Calculated properties

| compound | space group | functional | mean plasma frequency [eV] |
|---|---|---|---|
| Ba₂Ag₃In₂ | Cmcm, orthorhombic | r²SCAN, from the Fermi surface | 3.19 |
| MgPd₃Sn | C2/c, monoclinic | r²SCAN, from the Fermi surface | 6.13 |
| Ti3S | Cmcm | r²SCAN, from the Fermi surface | 2.47 |
| Rb₂Ta₁₅O₃₂ | R3̄, rhombohedral | r²SCAN, from the Fermi surface | 0.39 |
| ScRh₂Sn₂ | Pmmn, orthorhombic | r²SCAN, from the Fermi surface | 3.80 |
| Sc₂ZnS | Cmcm, orthorhombic | r²SCAN, from the Fermi surface | 3.39 |
| MgAg₅Au₄ | P1̄, triclinic | r²SCAN, from the Fermi surface | 7.51 |
| Sm3Ge2Si2 | Immm | r²SCAN, from the Fermi surface | 3.11 |
| Sc2GaC | P63/mmc | r²SCAN, from the Fermi surface | 3.69 |
| Ti5Ir3 | P4/mmm | r²SCAN, from the Fermi surface | 3.01 |
| Ti2Sn3 | Cmce | r²SCAN, from the Fermi surface | 2.21 |
| V3Zn | Pm-3n | r²SCAN, from the Fermi surface | 2.53 |
| SrMgIn3 | I-4m2 | r²SCAN, from the Fermi surface | 4.27 |
| Ni₃P (trinickel phosphide) | I4̄, tetragonal | r²SCAN, from the Fermi surface | 2.61 |
| Sc₃Ni₂ | R3̄, rhombohedral | r²SCAN+rVV10, from the Fermi surface | 1.75 |
| Hf₄N₃ | R3m, rhombohedral | r²SCAN, from the Fermi surface | 2.22 |